First-principles data

Calculations on Y2MgCo2 in C2/c, no. 15 with r²SCAN yield a mean spins by Hirshfeld partitioning (Co) of 1.19 μB.